DFT results

| Compound | Symmetry | Case | Functional | Remark | Result |
|---|---|---|---|---|---|
| Cd$_2$NiO$_3$ | P$\bar{3}$m1 | parallel spin alignment | DFT-PBEsol | - | maximum site-projected spin moment 1.489 Bohr magnetons; DOS within ~0.4 eV of E$_F$ 0.320 states/eV per atom; spin polarisation of the electronic states near the Fermi level -5.62 % |
| LuCo | Pm-3m | - | PBEsol+SOC | - | maximum site-projected spin moment 0.481 Bohr magnetons; largest magnitude of the atomic orbital moment μ$_L$ 0.029 Bohr magnetons |
| Pr2O2Se | P-3m1 | on the lattice of Pr2O2S | r2SCAN+SOC | - | maximum site-projected spin moment 1.827 Bohr magnetons |
| Ca$_2$CuF$_8$ | C2/m | under biaxial strain of +3% in the (010) plane | AM05 | - | maximum site-projected spin moment 0.028 Bohr magnetons |
| CuMo$_2$O$_8$Zn | P$\bar{1}$ | - | MGGAC | - | maximum site-projected spin moment 0.705 Bohr magnetons |
| CrF$_5$Mg | C2/c | AFM ↑↑↓↓ | r2SCANh | - | maximum site-projected spin moment 2.851 Bohr magnetons; energy relative to the ferromagnetically initialized state 0.376 meV per Cr atom |
| Al$_3$Co$_3$Li$_3$Nb$_2$Ta | Imm2 | Imm2 ordering, 33% unlike pairs | DFT-PBEsol | doubtful | maximum site-projected spin moment 0.032 Bohr magnetons |
| Ca$_3$Co$_3$PbSn$_2$ | Imm2 | - | DFT-PBE | - | maximum site-projected spin moment 1.080 Bohr magnetons |
| TiMnFe2Ir2Al2 | I-4 | - | DFT (r2SCAN) | doubtful | maximum site-projected spin moment 3.351 Bohr magnetons |
| Se$_8$TaTi$_2$V | P$\bar{1}$ | at the lattice parameters of TaVSn$_2$Se$_8$ | HISS | - | maximum site-projected spin moment 1.968 Bohr magnetons |
| AgCrP$_2$S$_6$ | P2/c | under uniaxial strain of +1.2% in the [001] direction | HSE12s | not the ground state | maximum site-projected spin moment 3.131 Bohr magnetons |
| GdKTe$_2$ | R$\bar{3}$m | under uniaxial strain of +1% in the [1$\bar{1}$00] direction | DFT-PBEsol | - | maximum site-projected spin moment 6.954 Bohr magnetons; ΔE vs. the undeformed cell 0.449 meV/atom; longitudinal stress in uniaxial tension (+) or compression (−) 0.414 GPa |